Simulation summary

- Nb4AlN5 (C2/m), -3% biaxial strain in the (100) plane, other dimensions held: GGA-PBE near-Fermi-level density of states (DOS, window half-width ≈ 0.2 eV) 0.332 states/eV per atom, elastic strain energy 38.53 meV atom⁻¹, average in-plane normal stress (+ tensile, − compressive) -21.78 GPa
- Li2MnV3O8 (P6_3mc, hexagonal), shear strain of +3% between the [1-100] and [0001] directions: SCAN largest single-site spin moment (m_max) 4.165 Bohr magnetons